Computed values

1. Al5As6In (#5), (100) surface plane, 6.1 Å film: DFT (PBEsol) ionization energy 5.44 eV
2. Mo5Se8Te2, neutral Te-on-Se antisite (site 4 of 8) in a sheet, 30-atom cell: r2SCAN meta-GGA (remark: doubtful) ionization energy 5.30 eV
3. RbSr2BiO5 (Immm), (100) surface, 8.5 Å film: r2SCAN meta-GGA ionization energy 4.34 eV
4. SrS, (001) film, about 15 Å thick: DFT (PBEsol) ionization energy 4.58 eV
5. Cs2H6MnNa (#164), (11-20) surface plane, 6.2 Å film: HSE06 hybrid DFT ionization energy 2.92 eV
6. MgAg2TiSe4 (I-4), (100) surface, 8.9 Å film: r2SCAN meta-GGA ionization energy 6.20 eV
7. Mg2TaN3 (C2/c), (110) surface, 14.9 Å film: vdW-DF-C09 ionization energy 4.17 eV
8. CrAlSe3 (Cmc21), sheet, 2 layers: MVS ionization energy 6.38 eV
9. FrLuS2, (11-20) film, about 8 Å thick (on the ordered crystal's own axes), with K for the outermost Fr: DFT (PBEsol) ionization energy 4.54 eV
10. Cs2AgRhF6 (Fm-3m), (110) surface, 12.4 Å film: HSE12 ionization energy 6.93 eV
11. AsBiSe (#62), (110) surface plane, 3.5 Å film: DFT (PBEsol) ionization energy 5.05 eV
12. wurtzite CuH, (11-20) surface plane, 8.5 Å film: HSE06 hybrid DFT ionization energy 5.24 eV